1. HfZrO4 (Cmmm), C on Zr's site: r2SCAN with HSE06 band edges transition level (+4/+1) above E_v 0.83 eV
2. Ni2PdSc5 (I4/mcm, #140): r²SCAN electron count per formula unit in the interstitial region 0.10
3. VCoRuIr (Pmmm): r²SCAN main component V_zz of the EFG tensor at Co 2.50 ×10²¹ V/m²
4. Ir2S3 (Pbcn, #60), interstitial S: HSE06 (remark: further charges may be stable) double donor level (+2/+1) above E_v 0.34 eV, double donor level (+2/+1) below E_c 1.44 eV, donor level (+1/0) above E_v 0.47 eV, donor level (+1/0) below E_c 1.31 eV
5. CrCuO2 (C2/m, #12): r2SCAN+SOC MAE per unit volume 0.073 MJ/m³, anisotropy energy E_ani 0.020 meV per magnetic atom
6. Au2Ga2SrY (P-3m1, #164), 197Au Mössbauer effect: r²SCAN Mössbauer quadrupole splitting of gold 3.63 mm/s, main component V_zz of the EFG tensor at Au 34.2 ×10²¹ V/m², (V_xx − V_yy)/V_zz at the Au site 0.00
7. AuCoLa6Rh2 (R3, #146): r²SCAN main component V_zz of the EFG tensor at Au -16.3 ×10²¹ V/m², (V_xx − V_yy)/V_zz at the Au site 0.00
8. scheelite-type KO4Tc, W-on-Tc substitution, at the chemical potential limit most favorable to the defect: r2SCAN with HSE06 band edges (remark: further charges may be stable) formation energy (charge +1, Fermi level at VBM) 0.59 eV, formation energy (charge 0, Fermi level at VBM) 1.62 eV, formation energy (charge -1, Fermi level at VBM) 4.28 eV
9. Fr2OsO3 (P63/mmc): r2SCAN+rVV10 main component V_zz of the EFG tensor at Os 7.66 ×10²¹ V/m², (V_xx − V_yy)/V_zz at the Os site 0.00, absolute value of the nuclear quadrupole coupling constant of osmium 159 MHz, highest nuclear quadrupole resonance frequency of osmium 79.7 MHz
10. black dioptase (CuSiO3) (R-3), neutral Si vacancy, Si-rich: r²SCAN unrelaxed defect formation energy 15.17 eV
11. ordered SnSe0.25S0.75 (Pm, #6), hole carriers: r2SCAN+SOC (remark: The undoped crystal's own electrons and holes change the coefficient by 10 μV/K or more up to 10¹⁸ per cm³ at 900 K, and the second set's often at heavier doping and lower temperature too. Those values hang on the gap, and on giving electrons and holes the same relaxation time. r2SCAN usually makes a gap too narrow. HSE06 gives these bands a gap of 0.99 eV) max. power factor/τ (T = 600 K) 18 ×10¹⁰ W/(m K² s)
12. I4/mmm CaO2(001) on Pnma Cd2GeAs4(001): r2SCAN+rVV10 with HSE06 band edges VBO (CaO2 relative to Cd2GeAs4) -1.82 eV, CBO (CaO2 relative to Cd2GeAs4) 2.46 eV
13. LaMg2Y3 (P4/mmm, #123): r²SCAN absolute value of the nuclear quadrupole coupling constant of magnesium 0.254 MHz, highest nuclear quadrupole resonance frequency of magnesium 0.076 MHz
14. CaSr2 (P-3m1, #164): r²SCAN Sr–Ca nearest-neighbor distance 4.13 Å
15. AlInP2(001) [zincblende (100)] on a MgGeP2(001) substrate, lattice match 2: r2SCAN+rVV10 (remark: not checked against measurements) VBO (AlInP2 relative to MgGeP2) 0.02 eV, CBO (AlInP2 relative to MgGeP2) 0.14 eV
16. IrMgSrZn (R3m, #160): r²SCAN main component V_zz of the EFG tensor at Ir 12.3 ×10²¹ V/m², (V_xx − V_yy)/V_zz at the Ir site 0.00, absolute value of the nuclear quadrupole coupling constant of iridium 243 MHz, highest nuclear quadrupole resonance frequency of iridium 121 MHz